CaMgTi2O6 [C2/c]
functional: HSE
theoretical bandgap: 5.8 eV

Fr$_{2}$VCl$_{6}$ [I4/mmm, #139]
functional: r2SCAN + spin-orbit coupling
local orbital moment on V for spin quantisation along the c axis: -0.015 Bohr magnetons
m$_{orb}$(V) for M ∥ a: -0.016 Bohr magnetons

RbLaPdO$_{3}$ [C2/m, #12]
functional: HSE
theoretical lowest direct bandgap: 2.55 eV
theoretical band gap in the presence of spin-orbit coupling: 2.15 eV

CaSc5Au6 [Immm]
functional: r²SCAN
d$_{NN}$(Sc–Au): 2.85 angstrom
d$_{NN}$(Ca–Au): 3.06 angstrom

Pd$_{2}$TiSb [P4/mmm, #123]
functional: r²SCAN
stiffness matrix element C$_{11}$: 209 GPa
stiffness matrix element C$_{12}$: 139 GPa
stiffness matrix element C$_{13}$: 113 GPa
stiffness matrix element C$_{33}$: 248 GPa
stiffness matrix element C$_{44}$: 40.9 GPa
stiffness matrix element C$_{66}$: 84.2 GPa

Sr$_{2}$PtSi$_{3}$ [Fmmm, #69]
functional: r²SCAN
interband contribution to ε$_{2}$ at 0.5 eV: 37
interband contribution to ε$_{2}$ at 0.75 eV: 35
interband contribution to ε$_{2}$ at 1 eV: 15
interband contribution to ε$_{2}$ at 1.25 eV: 8.9
interband contribution to ε$_{2}$ at 1.5 eV: 9.7
interband contribution to ε$_{2}$ at 2 eV: 9.4

Sc$_{4}$Mg$_{5}$ [I4/mmm, #139]
functional: r²SCAN
orbital-resolved DOS at E$_{F}$ for Sc 3d (eV⁻¹ per Sc atom): 0.97

Co6Zn2CN [P4/mmm]
functional: r²SCAN
magnetisation μ$_{0M}$: 0.73 T
spin polarization at E$_{F}$: -52 %